Simulation summary

According to r2SCAN+rVV10 with HSE06 band edges, Pmc21 InGaN2(100) [wurtzite (11-20)] on P-4m2 AlInAs2(112) [zincblende (110)] has a valence band lineup (film measured from the substrate) of -0.67 eV and a conduction band lineup (film measured from the substrate) of -0.48 eV.
At the r2SCAN+rVV10 level, a film of SiO₂(001) (P4₁2₁2) on tetragonal MoO₂(001) (remark: an idealized interface; this method failed its lab check) shows an inverse interfacial capacitance density in the optical limit of 0.2 m²/F and an extra SiO₂-equivalent thickness with electronic screening only of 0.1 Å.